{"compound": "BaSrMgSbAs", "space_group": "Cmc21", "method": "r2SCAN+rVV10", "shear modulus [GPa]": 21.9, "Young's modulus [GPa]": 54.9, "Poisson ratio": 0.25, "density [g/cm³]": 4.47, "hydrostatic bulk modulus [GPa]": 36.8, "universal anisotropy index": 0.44}
{"compound": "Ca₂Zn₅Ga₃", "space_group": "Ibam, no. 72", "method": "r²SCAN", "wavelength (dip in reflectance) [nm]": 410, "reflectance (dip in reflectance) [%]": 51}
{"compound": "Ta₂Pd₅Pt₅", "space_group": "C2/m, no. 12", "method": "r²SCAN", "electrons per atom (filled shells, Ta 5d)": 3.7, "band centre from the Fermi level (filled shells, Ta 5d) [eV]": -3.75, "electrons per atom (filled shells, Pd 4d)": 9.3, "band centre from the Fermi level (filled shells, Pd 4d) [eV]": -3.10, "electrons per atom (filled shells, Pt 5d)": 8.9, "band centre from the Fermi level (filled shells, Pt 5d) [eV]": -3.63}
{"compound": "Ba4SbAsO", "space_group": "Cmcm", "method": "r2SCAN+rVV10 shifted to the HSE06 gap", "calculated onset above band gap [eV]": 0.03, "onset of direct absorption at 10 per μm [eV]": 2.21, "direct absorption at 589 nm [per μm]": 8.7, "efficiency of an ideal solar cell 0.5 μm thick by direct absorption [%]": 31.5}
{"compound": "CaAgSi₂", "space_group": "Pnma, no. 62", "method": "r²SCAN", "mean interband ε2 from 800 to 2500 nm": 18}
{"compound": "Sc₄FeBi", "space_group": "C2/c, no. 15", "method": "r²SCAN", "bulk modulus [GPa]": 59}
{"compound": "La₄FeCl₅", "space_group": "C2/m, no. 12", "method": "r2SCAN+rVV10", "mean Bader charge (La) [e]": 1.45, "mean Bader charge (Fe) [e]": -1.75, "mean Bader charge (Cl) [e]": -0.81}
{"compound": "Y₄IrGa₃", "space_group": "Pmm2, no. 25", "method": "r²SCAN", "plasma frequency [eV]": 2.79, "rms Fermi velocity [×10⁵ m/s]": 3.02, "resistivity times mean free path [×10⁻¹⁶ Ω m²]": 20.2, "lowest plasma frequency [eV]": 1.32, "highest plasma frequency [eV]": 3.61, "resistivity times mean free path along best axis [×10⁻¹⁶ Ω m²]": 12.6}
{"compound": "Sc₃As₂P", "space_group": "P-3m1, no. 164", "method": "HSE", "calculated band gap [eV]": 0.00}
{"compound": "Cu₂P₃O₉", "space_group": "Cmcm, no. 63", "method": "r²SCAN", "magnetisation [T]": 0.067, "spin polarisation at Fermi level [%]": -100}
{"compound": "ZnNiSiO4", "space_group": "Cmcm", "method": "r2SCAN+U", "elastic constant (C11) [GPa]": 265, "elastic constant (C12) [GPa]": 86.2, "elastic constant (C13) [GPa]": 73.9, "elastic constant (C22) [GPa]": 321, "elastic constant (C23) [GPa]": 161, "elastic constant (C33) [GPa]": 365}
{"compound": "Ag₅Zn₂In₂", "space_group": "P-1, no. 2", "method": "r²SCAN", "field gradient Vzz (Zn) [×10²¹ V/m²]": -0.88, "field gradient's asymmetry (Zn)": 0.36, "quadrupole coupling size (Zn) [MHz]": 2.60, "highest NQR line (Zn) [MHz]": 0.761, "field gradient Vzz (In) [×10²¹ V/m²]": -2.87, "field gradient's asymmetry (In)": 0.77}
{"compound": "h-WO₃", "space_group": "P6₃/mcm, no. 193", "experiment": "WO3 (P21/c): bulk modulus 27 GPa", "method": "r²SCAN", "hydrostatic bulk modulus [GPa]": 140}
{"compound": "CaSnB", "space_group": "P-6m2, no. 187", "method": "r²SCAN", "formation energy [eV/atom]": -0.08}
{"compound": "ZrCuSn2", "space_group": "P4/nmm", "method": "r²SCAN", "reflectance (450 nm) [%]": 55, "reflectance (550 nm) [%]": 54, "reflectance (633 nm) [%]": 54, "reflectance (650 nm) [%]": 54}
{"compound": "CuCo5Te8", "space_group": "F-43m", "method": "r²SCAN", "elastic constant (C11) [GPa]": 121, "elastic constant (C12) [GPa]": 48.8, "elastic constant (C44) [GPa]": 35.5}
{"compound": "NbPdAs₂", "space_group": "Pnma, no. 62", "method": "r²SCAN", "states at the Fermi level per eV per atom of its element (Nb 4d)": 0.50, "states at the Fermi level per eV per atom of its element (Pd 4d)": 0.18, "states at the Fermi level per eV per atom of its element (As 4s)": 0.022, "states at the Fermi level per eV per atom of its element (As 4p)": 0.17}
{"compound": "Zr₃Ru₂Rh", "space_group": "P4/mmm, no. 123", "method": "r²SCAN", "absorption of a small sphere in water (400 to 700 nm) [μm²/μm³]": 12, "absorption of a small sphere in water (700 to 1350 nm) [μm²/μm³]": 5.6}
{"compound": "ZnMnIrO6", "space_group": "P-31c", "method": "r2SCAN+U", "nearest neighbours (Mn–O) [Å]": 1.89, "nearest neighbours (Ir–O) [Å]": 1.93, "nearest neighbours (Zn–O) [Å]": 2.11}
{"compound": "Na₃AsF₆", "space_group": "P2₁/c, no. 14", "method": "r²SCAN", "electron density of states mass [m_e]": 2.8, "effective density of conduction states at 300 K [per cm³]": 1.2e+20, "distance to the next conduction band [eV]": 0.00, "hole mass [m_e]": 14, "hole density of states mass [m_e]": 22, "effective density of valence states at 300 K [per cm³]": 2.5e+21}
{"compound": "Ca₂PdIn₃", "space_group": "P6₃/mmc, no. 194", "method": "r²SCAN", "quadrupole coupling size (In) [MHz]": 170, "highest NQR line (In) [MHz]": 28.0}
{"compound": "SrRhSi", "space_group": "P4/nmm", "method": "r2SCAN+rVV10", "absorption of a small sphere in water (400 to 700 nm) [μm²/μm³]": 26, "absorption of a small sphere in water (700 to 1350 nm) [μm²/μm³]": 8.0}
{"compound": "RbTl₄F₅", "space_group": "I4/m, no. 87", "method": "r2SCAN shifted to the HSE06 gap", "refractive index at 589 nm (across c)": 2.00, "refractive index at 589 nm (along c)": 2.01}
{"compound": "NaBi₂US₆", "space_group": "R3, no. 146", "method": "r2SCAN+rVV10", "magnetisation [T]": 0.045}